formula & symmetry & case & method & remark & result \\
\hline
MgLa2Au3Ga4 & P-4m2, no. 115 & - & GGA-PBEsol & - & average DOS within approximately ±0.4 eV of the Fermi level 0.517 states/eV per atom \\
NaIrPb2O6 & R3, no. 146 & In_Pb defect (site 1 of 2), 1 in 6 & GGA-PBEsol & - & average DOS within approximately ±0.4 eV of the Fermi level 0.435 states/eV per atom \\
ZrAg5 & C2/m, no. 12 & Au_Ag defect (next to 12 Ag), 1 in 30 & HSE & - & average DOS within approximately ±0.4 eV of the Fermi level 0.377 states/eV per atom \\
Y10Ga3Bi3 & P-62m, no. 189 & neutral Ar_i defect, 32-atom cell & GGA-PBEsol & - & average DOS within approximately ±0.4 eV of the Fermi level 0.779 states/eV per atom \\
CaRu2P2 & I4/mmm, no. 139 & - & DFT-LDA & - & average DOS within approximately ±0.4 eV of the Fermi level 0.308 states/eV per atom \\
TbTl3 & Pm-3m, no. 221 & Y_Tb defect, 25% Y & r²SCAN & not the ground state & average DOS within approximately ±0.4 eV of the Fermi level 1.157 states/eV per atom; spin polarization ratio near the Fermi energy -60.68 %; net μ_spin per cell 17.78 μ_B; maximum local spin moment 5.921 μ_B \\
SrPdAuAsBi & P4/nmm & - & rVV10 & - & average DOS within approximately ±0.4 eV of the Fermi level 0.434 states/eV per atom \\
Cr2Ti4TaNbN8 & C2/m, no. 12 & - & GGA-PBEsol & - & average DOS within approximately ±0.4 eV of the Fermi level 0.582 states/eV per atom; spin polarization ratio near the Fermi energy 12.67 %; maximum local spin moment 1.645 μ_B; formation energy referenced to the P2/m phases of CrTi2NbN4 and CrTi2TaN4 -0.624 meV per atom \\
YRhAuAg & Pmmm, no. 47 & - & r2SCAN+SOC & doubtful & average DOS within approximately ±0.4 eV of the Fermi level 0.193 states/eV per atom \\
CaLa2Pt2 & P4/mbm, no. 127 & neutral Pt_i defect, 30-atom cell & HISS & - & average DOS within approximately ±0.4 eV of the Fermi level 0.591 states/eV per atom \\
Ti6Si3N2 & C2/m, no. 12 & - & GGA-PBEsol & - & average DOS within approximately ±0.4 eV of the Fermi level 0.625 states/eV per atom \\
Hf2WPb & P4/mmm & - & GGA-PBEsol & - & average DOS within approximately ±0.4 eV of the Fermi level 0.510 states/eV per atom \\
VRu2Ga & Fm-3m, no. 225 & neutral Ru_Ga defect, 32-atom cell & r2SCAN+SOC & - & average DOS within approximately ±0.4 eV of the Fermi level 0.348 states/eV per atom \\
α-Sr2VO4 & - & Ru_V defect, 1 in 5 & OFR2 & - & average DOS within approximately ±0.4 eV of the Fermi level 0.242 states/eV per atom; spin polarization ratio near the Fermi energy 71.87 %; net μ_spin per cell 2 μ_B; maximum local spin moment 0.627 μ_B \\
Sc2IrNi3 & R-3m, no. 166 & - & GGA-PBEsol & - & average DOS within approximately ±0.4 eV of the Fermi level 0.888 states/eV per atom \\
Ta3Cr8Ga & P3m1, no. 156 & Mo_Cr defect (site 2 of 4), 1 in 24 & r2SCAN-L & - & average DOS within approximately ±0.4 eV of the Fermi level 0.818 states/eV per atom \\